| Formula | Symmetry | Case | Method | Unit-cell parameter a [Å] | Average nearest-neighbor distance at the 8-coordinate dopant site [Å] | Relative change in volume per atom [%] |
|---|---|---|---|---|---|---|
| Al$_{16}$Rh$_7$Ti$_6$ | Fm$\bar{3}$m | platinum-on-rhodium substitution (site 1 of 2), on 1 of 7 sublattice sites | DFT (r2SCAN) | 12.07 | 2.537 | 0.629 |